Calculated properties

Within r2SCAN, orthorhombic AlAu$_2$Zn$_2$ [No. 59] is found to have a bulk modulus of 107 GPa. Within r²SCAN+U, M-type hexaferrite barium ferrite is found to have a bulk modulus of 182 GPa. tetragonal NbZn$_6$Zr [No. 123] was studied in r2SCAN, where its bulk modulus equals 120 GPa. cubic AgGaMgPd [No. 216] was studied in r2SCAN, where its bulk modulus equals 110 GPa.